Computed values

According to rev-vdW-DF2//r²SCAN+rVV10, the reaction GeCl3* + H* → GeCl2* + HCl(g) (elimination from an adsorbed fragment; the group's Cl leaves with the other site's H) at two bonded surface atoms (Si-GeCl3 and Si-H) on otherwise H-covered Si(110) (1.25 nm² cell) (remark: not checked against measurements) has an energy of reaction including desorption of the gaseous product of 2.06 eV, a reaction energy with the products still adsorbed of 1.91 eV and a desorption energy of the gas-phase product of 0.15 eV.
At the r²SCAN+rVV10 on rev-vdW-DF2 geometries level, an ordered monolayer of the amine C12H27N (R-NH2 → RNH2*, R = dodecyl) on clean NiAl(110) surface (remark: not checked against measurements; a small difference, which magnifies errors) shows an incremental reaction energy per added molecule (3.46 → 4.33 nm⁻², negative if exothermic) of -1.3 eV.
At the ωB97M-V/SMD//B3LYP-D4 level, aq. H2O2 oxidation of Cd(OH)(H2O)2-TeH (Cd-Te bond, CdTe cluster model) (explicit solvation by 3 extra waters, 1 molar etchant, oxidation in more than one elementary step) (remark: this method missed its lab check; a structure keeps a stray imaginary mode; includes the metal's uptake of water; the metal may hold too few waters) shows a ΔG of the reactant complex vs. separated reactants (25 °C) of 2.9 kJ mol⁻¹, a relative free energy of intermediate 1 from the separated reactants, post oxidant splitting, bond intact and no new group except water on the metal, 25 °C of -166.0 kJ mol⁻¹, a TS2 free energy referenced to the free reactants (H-transfer step, T = 25 °C) of -160.6 kJ mol⁻¹, a relative free energy of the second intermediate (reference: separated reactants), bond not yet broken, oxidant already split, no new ligand apart from water on the metal, 25 °C of -161.5 kJ mol⁻¹, a ΔG(isolated reactants → TS3) at 25 °C with the Cd-O bond forming in TS3 of -154.3 kJ mol⁻¹ and a Gibbs energy of the third intermediate relative to the separated reactants (with the bond whole and a new group other than water on the metal after the oxidant has split, 25 °C) of -168.7 kJ/mol.
At the DFT (r2SCAN) level, the Ag interstitial in alpha-Al2O3 (overall spin moment 2 μB when the defect charge is +3, 1 μB when it is +2) (remark: the same atoms are lower as another defect) shows a total mass-weighted distortion ΔQ (+3/+2) of 1.28 amu^½ Å and a maximum atomic displacement between charge states +3 and +2 of 0.13 Å.
According to DFT (r2SCAN), Hf on Al's site next to Li on Al's site in wurtzite AlN (space group P63mc) (charge -1, atom: Hf with 5 N at 1.96 to 2.76 Å, part of the defect) has a QTAIM atomic charge of Hf in the ground state of 2.23 e.
At the ωB97M-V/SMD//B3LYP-D4 level, H3PO4-assisted hydrolysis of the Ge–Ge bond in the germanium cluster model GeH(GeH3)(OH)-GeH3 in aqueous solution (3 more waters included explicitly, 1 mol dm⁻³ etchant, proceeds directly with no adduct) (remark: this method missed its lab check; ωB97M-V's barriers for Ge and SiGe are far above those from measured etch rates) shows a gas-phase electronic energy component of the Gibbs free energy of activation at 25 °C of 128.7 kJ mol⁻¹, an implicit solvation term in ΔG‡ (25 °C) of -33.6 kJ mol⁻¹, a ZPE correction to the activation free energy at 25 °C of 0.1 kJ mol⁻¹, a ΔH‡_thermal (25 °C, excl. ZPE) of -0.8 kJ mol⁻¹ and a ΔG‡ − ΔH‡ at 25 °C (entropic term, −TΔS‡) of 55.0 kJ mol⁻¹.
According to DD-PBE0 on HSE06 geometries, a complex of a substitutional Nb impurity at the Hf site and a substitutional La impurity at the Hf site in monoclinic HfO2 (space group P2_1/c, No. 14) (charge -1, spin 1/2, about C1 symmetry, nucleus: Hf with 7 O at 2.06 to 2.26 Å, 3.42 Å from the atom with the most spin) has a Voronoi spin population of the atom of 0.005 electrons.
According to RPBE//rev-vdW-DF2, the splitting of surface-bound H2O2 into 2 surface-bound OH fragments on rhodium(111) with a pre-existing chlorine coverage of 6.0 atoms per nm² (surface cell area 1.01 nm²) (remark: the saddle has no imaginary mode on a rigid slab; any barrier to entering the layer is left out; the saddle is mainly another motion than the bond's breaking) has an apparent activation energy relative to the gas-phase reactant of 0.14 eV.
According to rev-vdW-DF2, CH4* on Al/Co-terminated CoAl(110) precovered with 6.6 Al(CH3)/nm² (surface cell area 0.91 nm²) (remark: this method missed its lab check on clean surfaces) has an adsorption energy E_ads (negative = bound) of -0.10 eV and an adsorption energy difference from the bare surface (positive if weaker) of 0.02 eV.
According to r²SCAN+rVV10, a shorted MIM capacitor with a wurtzite AlN(0001) dielectric and Pt(111) electrodes (8 cation planes thick, fcc Pt strained to fit the film, abrupt single-domain model, with 2/3 N added for each outermost cation at its top interface, polarized away from the top interface) (remark: the same calculation in HSE06 missed its lab check; an electrode reconstructed) has an electron barrier height for polarization directed away from the interface of 3.75 eV, an electron Schottky barrier height with polarization pointing toward the interface of 3.50 eV, a p-type Schottky barrier with polarisation pointing away from the interface of 1.17 eV and a hole barrier height for polarization directed toward the interface of 1.42 eV.
According to HSE06 ΔSCF on r²SCAN+rVV10 geometries, an N atom (bonded to C and W, and to Si of the surface) of intact adsorbed W(NtBu)2(NMe2)2 on bare β-Si3N4(0001) (coverage 0.67 per nm²) (remark: not checked against measurements; the surface is metastable, as it has a lower form; partly dissociated, with a bond stretched by over 18%; less sure, as electrons probably drifted into a level that the hole pulls down) has a core-level N 1s binding-energy shift (relative to N bonded to C and W in gaseous W(NtBu)2(NMe2)2) of 0.72 eV.
According to DFT-LDA, a bilayer of HfSSe (S-Hf-Se from the bottom) in AbC BaC stacking (sites lettered from the bottom, anions in capitals) (remark: not checked against measurements) has a valence band edge Ev relative to the vacuum above the top surface of -5.822 eV and a conduction band edge with respect to the vacuum level above the slab of -5.431 eV.
According to transition-state theory on RPBE, a single B adatom on the Ag(100) surface (remark: the same calculation in r2SCAN+rVV10 missed its lab check on barriers; the saddle lies beneath the surface; the prefactor is assumed, and may be tenfold off) has a single-path hopping rate in the most favourable direction at 25 °C of 0.32 s⁻¹, a single-path hopping rate in the most favourable direction at 100 °C of 190 s⁻¹, a single-path hopping rate in the most favourable direction at 250 °C of 290000 s⁻¹ and a single-path hopping rate in the most favourable direction at 400 °C of 1.8e+07 s⁻¹.
According to LAK on r²SCAN geometries, a Zn atom (neighbours O at 1.88, 1.93 and 1.94 Å; nearest metal Ga at 2.84 Å; 2.52 Å from the defect) at an O vacancy (charge +1; the missing O was bonded to 2 Ga and 1 Zn; nearest metals Ga at 1.9 Å, Zn at 2.5 Å, Zn at 2.9 Å, Ga at 3.2 Å and Ga at 3.5 Å) in amorphous Ga-Zn oxide (Ga:Zn = 2:1) (remark: not checked against measurements; a learned potential made the glass; the isotropic part lacks core polarization; this form is never the stable one in HSE06) has an a_iso(⁶⁷Zn) of 16.7 MHz, a smallest-magnitude principal value of the ⁶⁷Zn hyperfine tensor of 13.3 MHz, a zinc-67 principal hyperfine parameter A of intermediate magnitude of 14.5 MHz and a principal ⁶⁷Zn hyperfine coupling constant of largest magnitude of 22.4 MHz.
At the r²SCAN+rVV10 level, a cluster of 6 Mn atoms on a MoTe2 monolayer (most stable cluster geometry obtained, surface reaction not included) (remark: this method missed its lab check; rests on an intact structure that is metastable against reacting with the surface; its magnetic state differs between methods) shows a cohesive energy per atom of the adsorbed cluster, including its bonding to the surface, vs. free atoms (positive = bound) of 1.74 eV, a dissociation energy into adsorbed 4-atom and 2-atom clusters of 0.67 eV and a dissociation energy into adsorbed 3-atom and 3-atom clusters of 1.89 eV.
According to DFT (r2SCAN), a Zn atom (bonded to 4 O; 2.49 Å from the defect) at an O vacancy (charge 0; the missing O was bonded to 2 In and 2 Zn; nearest metals In at 1.5 Å, Zn at 2.0 Å, In at 2.5 Å, Zn at 2.5 Å and Zn at 3.3 Å) in amorphous In-Zn-O with In:Zn = 1:5 (remark: not checked against measurements; a learned potential made the glass; includes a lasting rearrangement of the glass; with the core hole its sign may differ) has a ΔEB(Zn 1s, initial state) with respect to the pristine-film Zn average of 0.29 eV and an initial-state Zn 1s core-level shift (CLS) from the same atom's binding energy in the pristine structure of 0.27 eV.
At the DFT (r2SCAN) level, P42/nmc-phase Hf0.5Zr0.5O2 whose cation sites are 6.25% Mg and whose O sites are 3.12% vacant, the vacancies compensating the dopant (εxx = εyy = -2% referred to the polar phase's (111) plane, this phase's own lowest-energy orientation, one SQS realization, Hf15Zr15Mg2O62) (remark: the same calculation in r2SCAN+rVV10 missed its lab check; the tetragonal cell is distorted, and is tetragonal only on average) shows a tr(ε^S)/3 (static, relative) of 30.9, a static relative permittivity perpendicular to the film plane, strain held fixed, 4-fold axis inclined about 55° to the normal of 29.1, a minimum principal static dielectric constant (clamped, constant strain) of 20.1, an intermediate principal clamped static permittivity ε^S of 31.0 and a highest principal static k value at fixed strain of 41.6.
According to B2GP-PLYP-D3(BJ)//ωB97X-D3(BJ), the gas-phase dissociative ionization of WOCl4(thf) forming atomic O⁺ and the neutral THF adduct WCl4(thf) plus 2 e⁻ (thf: tetrahydrofuran) (remark: not checked against measurements) has a thermochemical threshold Eth(0 K) of 19.92 eV.
At the hybrid DFT (HSE06) level, a substitutional Co impurity at the Cd site in zinc blende CdTe (remark: this method missed its lab check) shows a sole stable charge state of 0.00 e.
At the r²SCAN+rVV10 level, a 5-atom iron nucleus on the clean TaC(100) surface (minimum-energy piled-up or vertical arrangement) (remark: its magnetic state differs between methods) shows a closest Fe···Fe contact within the cluster of 2.41 Å, a d_min to surface C of 1.94 Å, a cluster net charge from Bader analysis of 0.57 e, a net Hirshfeld spin moment of the cluster of 15.4 μB and a cluster/support interaction energy with the isolated cluster kept at its adsorbed geometry (positive for attraction) of 9.37 eV.
At the B3LYP-D4/C-PCM level, the aqueous oxidation of the Ge-Si bond of Ge(OH)-Si at a corner of a ten-atom cage cut from silicon and capped with H, as on a (111) face, with Si elsewhere (a cluster model of SiGe) by HO2⁻ (explicit solvation by 3 extra waters, 1 molar etchant, oxidation in more than one elementary step) (remark: this method missed its lab check; ωB97M-V's barriers for Ge and SiGe are far above those from measured etch rates) shows a ΔG at 25 °C from the lower to the upper of the two points defining the ωB97M-V barrier of 13.5 kJ mol⁻¹.
At the DD-PBE0 on HSE06 geometries level, a substitutional Nb impurity at the Si site in zinc blende Si0.5Ge0.5 (an ordered alloy, charge -1, spin 1, about Td symmetry, nucleus: Si with 4 Ge at 2.38 to 2.40 Å, 3.96 Å from the atom with the most spin, mean of 12 alike) (remark: the isotropic part lacks core polarization) shows a ²⁹Si Fermi contact term of -24.0 MHz and a ²⁹Si dipolar hyperfine coupling T (A∥ = a_iso + 2T) of -0.70 MHz.
According to DFT (PBEsol), polar o-HfO2 with 6.25% of the cations replaced by Sc and 1.56% of the O sites left vacant as compensation ((001) epitaxial film, -1% biaxial strain, alloy modeled by one Hf30Sc2O63 SQS, polarization reversal of 32 formula units along the lowest path found without constraints) (remark: not checked against measurements; the path passes a structure below both polar states) has an activation barrier for ferroelectric switching of 29.1 meV per formula unit.
At the vdW-DF2 level, SiMe2(NMe2)2 adsorbed on bare TiN(111), ending in Ti (coverage 1.08 per nm², reacted: split into SiC4H10N (on Ti), 2 × H (on Ti) and C2H6N (on Ti), 1 Si-N and 2 C-H bonds opened) (remark: the same calculation in r2SCAN+rVV10 missed its lab check; other products may be lower) shows an adsorption energy with surface reaction, referenced to the gas-phase molecule (exothermic negative) of -4.88 eV.